Calculated properties

- freestanding (101)-oriented Hf0.5Zr0.5O2 thin film 8 cation layers thick, cut from the ferroelectric orthorhombic Pca2_1 phase, polar axis c, Hf and Zr in alternate planes, with 1 × (3 O replaced by 2 N) on each face per 37 Å² cell, faces named by its polarization as cut: PBEsol on r2SCAN+rVV10 geometries (remark: not checked against measurements; the film left that phase as it relaxed, and what it became depends on the search) area-normalized excess energy ΔE/2A (average of both faces, relative to the crystal and free NH3 and H2O at 0 K) 3.418 J m⁻², relative energy (references: monoclinic P21/c bulk, free NH3 and free H2O, 0 K) 1036.5 meV per cation, vacuum level step across the film (positive-polarization side minus negative-polarization side) 0.06 eV
- freestanding (001)-oriented HfO2 thin film 6 cation layers thick, cut from the ferroelectric orthorhombic Pca2_1 phase, c as the polar axis, each termination takes up 3 H2O per cell of area 26 Å², terminations named for their as-cleaved polarity: PBEsol on r2SCAN+rVV10 geometries (remark: not checked against measurements; the film left that phase as it relaxed, and what it became depends on the search) surface excess energy per unit area relative to the parent crystal and gaseous H2O at 0 K, averaged over both sides -0.608 J m⁻², energy with respect to the bulk monoclinic (P21/c) phase and isolated H2O at 0 K -105.8 meV per cation